Simulation summary

1. In1 Na2 in C222_1, no. 20, relaxed using the r2SCAN functional, a the shortest axis and b the longest: LAK + Boltzmann transport with a constant mean free path (remark: not checked against measurements; its Fermi surface is small, so slight doping could change this greatly) orbital magnetoresistance with the field perpendicular to the current (three-axis average, field × mean free path = 100 T nm) 4.7 %, orbital magnetoresistance with the field perpendicular to the current (three-axis average, field × mean free path = 1000 T nm) 180 %, longitudinal orbital MR (three-axis average, field × mean free path = 100 T nm) 0.98 %, longitudinal orbital MR (three-axis average, field × mean free path = 1000 T nm) 9.7 %
2. BH2F* → BH2* + F* on W(110): harmonic transition-state theory on optB88-vdW//rev-vdW-DF2 (remark: the same calculation in rev-vdW-DF2 missed its lab check on barriers) log₁₀ of the forward rate constant k_f (s⁻¹) at 200 °C 7.6, log₁₀ of the forward rate constant k_f (s⁻¹) at 300 °C 8.5, log₁₀ of the forward rate constant k_f (s⁻¹) at 400 °C 9.1, log10 of the reverse rate coefficient in s⁻¹ per surface site at 300 °C, for unit coverages of the reacting species 5.8, log10 γ at 300 °C, γ = reaction probability per gas-surface collision 0.0
3. Pt in Fm-3m, no. 225, freestanding (111) thin film (t = 2.26 nm), [1-21] transport, 10 ML slab, 300 K: PBEsol + non-self-consistent spin-orbit coupling (remark: not checked against measurements) width-normalized ballistic conductance 43.5 G₀/nm, G_ballistic/A 1.49 ×10¹⁵ S/m², ballistic conductance per unit area normalised by its bulk value 0.840, σ/σ_bulk in the constant relaxation time approximation with τ = τ_bulk 0.728
4. amorphous gallium zinc oxide with an atomic Ga:Zn ratio of 5:1, O atom (bonded to 3 Ga; 2.78 Å from the defect) (the lower in coupling of 2 such) at an O vacancy holding one H (charge +1; as H on metal; the missing O was bonded to 2 Ga and 1 Zn; nearest metals Ga at 1.9 Å, Ga at 2.0 Å, Ga at 3.2 Å, Ga at 3.3 Å and Zn at 3.5 Å): r2SCAN (remark: such values missed their lab check; a learned potential made the glass) oxygen-17 quadrupolar coupling C_Q 3.61 MHz, quadrupole asymmetry parameter η 0.79
5. Si, substitutional nickel (Ni_{Si}), q = +1, S = 1/2, approximately C_3v symmetry: HSE06 (remark: sensitive to the k-mesh) net unpaired spin on all nickel atoms combined 0.34 electrons, net unpaired spin on all silicon atoms combined 0.66 electrons
6. Si3Ge (P-4m2) with Sn on 6.25% of the Ge sites (7.5×10²⁰ cm⁻³), ordered alloy, periodic array of neutral dopants, at the undoped r2SCAN lattice, no spin-orbit coupling: r2SCAN (remark: not checked against measurements) energy of the conduction valley at 0.33 of the way from Γ to Z relative to the band edge (undoped host) 0.189 eV, change on doping in the energy of the conduction valley at 0.33 of the way from Γ to Z relative to the band edge 0.006 eV
7. cation-codoped polar orthorhombic Hf0.5Zr0.5O2 containing In (12.5% of cation sites) and Nb (12.5% of cation sites), stress-free, single Hf12Zr12In4Nb4O64 special quasirandom structure, collective polarization reversal through the nonpolar tetragonal intermediate: LDA (remark: the same calculation in r2SCAN+rVV10 missed its lab check; real films switch at far lower fields) intrinsic coercive field from the maximum slope of the switching path, forward 10.9 MV/cm, intrinsic coercive field from the maximum slope of the switching path, backward 13.0 MV/cm
8. single S_Al defect 5.4 Å beneath the Al-terminated Al3Ti(110) surface: rev-vdW-DF2 (remark: not fully relaxed) Δz of S from the topmost clean-surface atoms (positive outward) -5.35 Å, off-site displacement of S 0.00 Å, shortest S–Al distance 2.73 Å, shortest S–Ti distance 2.75 Å, Bader charge on S -1.41 e, maximal displacement magnitude among host atoms 0.14 Å
9. adsorbed CH2CNH on Si-terminated CoSi2(111): rev-vdW-DF2 shortest C-Si distance (adsorbate C, surface Si) 1.99 Å, shortest C-Co distance (adsorbate C, surface Co) 1.91 Å, shortest N-Si distance (adsorbate N, surface Si) 1.82 Å, C–H bond distance in the adsorbate 1.10 Å, intra-adsorbate C–C bond length 1.46 Å, C–N bond distance in the adsorbate 1.33 Å
10. previously adsorbate-free (110) face of rutile-structure TiO2 in which 2 chlorine atoms take the place of each of 0.9 oxygen atoms per nm², simulation cell with a 1.15 nm² cross-section parallel to the surface: r2SCAN+rVV10 (remark: a rebuilt layer, which a real surface needn't reach; from a provisional projection; sensitive to the slab's thickness) mean Cl-Ti ICOHP for added chlorine bonded to 2 Ti -2.67 eV, mean Cl-Ti bond order (ICOBI) for added Cl bonded to 2 Ti 0.44
11. freestanding (10-10)-oriented film of wurtzite AlN (P63mc, 6 cation layers thick), 2×1 in-plane cell, uptake of 4 H2O per face per 31 Å²: r2SCAN+rVV10 (remark: the same calculation in HSE06 missed its lab check; sensitive to the arrangement of H; the k-mesh can miss a band edge) ionisation energy I from bulk E_v (mean of top and bottom faces) 7.03 eV
12. 4H-SiC in P63mc, B on Si's site next to Cl on C's site, 4H polytype, charge 0, C1 symmetry: HSE06 at r2SCAN's lattice ⟨d(B–C)⟩ over 3 C neighbors of the defect B 1.646 Å
13. TiO2 in the rutile structure with Ge occupying 1 of the Ti sites in 8 formula units, fully strained (101) epi film on IrO2, SG P-1, ideal rutile a, b, c axes: PBEsol on r2SCAN+rVV10 geometries (remark: not checked against measurements) mean Born effective charge Z*_aa of Ti 6.24 e, average Born dynamical charge of Ti along b 5.97 e, mean Z*_cc(Ti) 7.36 e, mean Born effective charge Z*_aa of Ge 4.94 e, average Born dynamical charge of Ge along b 4.79 e, mean Z*_cc(Ge) 5.39 e
14. acetone adsorbed on α-cristobalite SiO2(101) with 2.4 OSiMe3 and 2.4 OH per nm², coverage 0.61 per nm², intact: r2SCAN+rVV10 (remark: distant slab atoms move, so it may depend on the cell's size; one of several forms of this termination; at best metastable, as a reacted form is lower in r2SCAN+rVV10) substrate deformation energy E_def,sub 0.21 eV, E_def(adsorbate) 0.03 eV, adsorbate-slab interaction energy, excluding deformation energies -0.92 eV, nonlocal dispersion contribution to the adsorption energy -0.34 eV
15. Al1 P1 in F-43m, no. 216, interstitial-type Frank partial dislocation, Burgers vector b = 1/3⟨111⟩, dislocation line ∥ ⟨110⟩, stacking fault plane (111), most stable core found, periodic dipole array, core–core distance 19 Å: dielectric-dependent r2SCAN hybrid on r2SCAN geometries (remark: not checked against measurements) total energy per unit length of dislocation line, E_core + E_el + E_SF, Al/P core average 1.242 eV/Å
16. gas-phase dissociative electron attachment e⁻ + Cu(hfac)(vtms) → Cu(hfac)⁻ + SiMe3(vinyl), hfac: hexafluoroacetylacetonato, vtms: vinyltrimethylsilane: PBE0-D3(BJ)//ωB97X-D3(BJ) (remark: not checked against measurements) thermodynamic energy threshold E_thr at 0 K 0.34 eV
17. the reaction Rh(C2H4)2Cp(g) + 5 (CH3)2NNH2(g) → Rh(s) + 5 CH3NCH2(g) + 2 C2H4(g) + 5 HCN(g) + 15/2 H2(g): rev-vdW-DF2 (remark: this method missed its lab check, putting depositions too far uphill) ZPE-uncorrected reaction energy (electronic energies only) 8.94 eV, ΔG_rxn (200 °C, each gas at 1 bar) -2.92 eV, ΔG_rxn (300 °C, each gas at 1 bar) -4.90 eV, ΔG_rxn (400 °C, each gas at 1 bar) -6.90 eV
18. amorphous InGaZnO4, O atom (bonded to 3 In and 1 Ga at 1.90 to 2.37 Å), defect-free, quenched sample 3: r2SCAN (remark: such values missed their lab check; a learned potential made the glass; the sign means little, as η is near 1) oxygen-17 quadrupolar coupling C_Q 2.66 MHz, quadrupole asymmetry parameter η 0.92
19. (In, Ta) co-doped monoclinic HfO2 (P21/c) with 12.5% In and 12.5% Ta on the cation sites, zero external stress, random alloy modelled by one Hf24In4Ta4O64 SQS: HSE06 on r2SCAN+rVV10 geometries (remark: not checked against measurements) E_HOMO − E_HOMO(polar Pca2_1 phase), anion-aligned 0.03 eV, CBO with respect to the polar Pca21 phase, aligned at the anions -0.24 eV
20. P–As pair (neutral atoms, isolated), lowest electronic state found, relative to the separated-atom limit: scalar-relativistic ωB97M-V (remark: not checked against measurements) interatomic potential energy U(r) at r = 0.2 Å 9355.9 eV, interatomic potential energy U(r) at r = 0.25 Å 5828.5 eV, interatomic potential energy U(r) at r = 0.3 Å 3774.6 eV, interatomic potential energy U(r) at r = 0.35 Å 2553.4 eV, interatomic potential energy U(r) at r = 0.4 Å 1802.8 eV, interatomic potential energy U(r) at r = 0.45 Å 1322.2 eV
21. gas-phase reaction BMe(NMe2)2 → B(NMe2)2 + Me: r2SCAN-D4//PBE0-D3(BJ) (remark: not checked against measurements) bond-breaking enthalpy at 298 K 384.4 kJ mol⁻¹
22. β-Si3N4 in P6_3/m, no. 176, silicon-on-nitrogen antisite complexed with interstitial oxygen (Si_{N}–O_{i}), charge 0, spin 1/2, on the N site with 3 Si at a mean 1.74 Å, about C1 symmetry, nucleus: Si with 4 N at 1.71 to 1.74 Å, 3.44 Å from the atom with the most spin: PBEsol on HSE06 geometries (remark: this charge is never the stable one) local spin population from Voronoi analysis 0.003 electrons
23. Ti(NH3)Cp2 adsorbed on N/Ti-terminated TiN(100): rev-vdW-DF2 shortest Ti-N distance (adsorbate Ti, surface N) 2.01 Å, shortest bond between an Ti atom of the adsorbate and an Ti atom of the surface 3.03 Å, shortest C-Ti distance (adsorbate C, surface Ti) 2.54 Å, shortest H-Ti distance (adsorbate H, surface Ti) 2.15 Å, longest C-C bond length in the adsorbate 1.44 Å, r_max(Ti–C), adsorbate-internal bonds 2.54 Å
24. Bernal-stacked bilayer BN in the parallel Ab Bc configuration, 0.5 GPa pressure applied perpendicular to the layers, first letter is the lowest site, anion sites in capitals: rev-vdW-DF2 with spin-orbit coupling (remark: not checked against measurements) V_top − V_bottom (mean electrostatic potential at each layer's atoms) 145.3 mV